Computed values

With optB86b-vdW, we obtain for monolayer boron phosphide on a polar monolayer of α-In2Se3-type Ga2S3 (2×2 on √3×√3 cells, rotated by 30°, the polar layer strained to fit, the polar layer's dipole away from boron phosphide, which lies on its sixfold side) (remark: not checked against measurements; rough, as the gap is nearly or fully closed) a valence band edge of boron phosphide relative to the vacuum below the polar layer of -4.281 eV.